formula  symmetry  case  theory  result
ordered ZnSn0.5Ge0.5O3  R3  +3% uniaxial strain along [0001]  HSE06@PBE  calculated band gap E_g 3.01 eV
ordered Cd0.8Hg0.2Se0.4Te0.6  Imm2  -  PET-OMAD-S (machine-learned potential)  Hill-averaged shear modulus G_H 13.92 GPa; VRH-averaged elastic modulus E 37.80 GPa; isotropic Poisson ratio (VRH) 0.358; longitudinal sound velocity v_l (polycrystalline) 3.181 km s⁻¹; polycrystalline transverse sound velocity 1.495 km s⁻¹; Debye temperature from elastic wave velocities 158.2 K